[PBEsol] zinc-blende indium antimonide (space group No. 216), Gd substituting for In, 25% Gd: lattice parameter a = 6.642 Å, mean dopant-site bond length (CN = 4) = 2.975 Å, ΔV_atom/V_atom = 5.705 %
[r2SCAN] ScTi2Fe3 (space group P4/mmm), W substituting for Ti, 1 in 8: lattice parameter a = 2.979 Å, lattice constant c = 9.063 Å, mean dopant-site bond length (CN = 8) = 2.519 Å, ΔV_atom/V_atom = 0.489 %
[r2SCAN] Nb4ZnAlC2 (space group No. 187): lattice parameter a = 3.129 Å, lattice constant c = 13.77 Å
[r2SCAN] Sc2ZrAl6 (space group No. 191), Ta substituting for Zr, 1 in 6: lattice parameter a = 7.681 Å, lattice constant c = 3.164 Å, mean dopant-site bond length (CN = 14) = 2.993 Å, ΔV_atom/V_atom = -0.771 %